First-principles data

| compound | space group | system | method | remark | ionization potential [eV] |
|---|---|---|---|---|---|
| Pt₃SeS₅ | No. 146 | 2D sheet, 2 ML | LDA | doubtful | 5.78 |
| ZnP₂ | - | thin film exposing the (001) face, around 14 Å in thickness | PBE0@PBE | - | 5.87 |
| tetragonal LaVO4 | I41/amd | (110) surface, 7.9 Å film | HSE06 | - | 8.13 |
| AgO₄I (100) surface | No. 121 | 10.4 Å thick layer | PBE+D3 | - | 6.58 |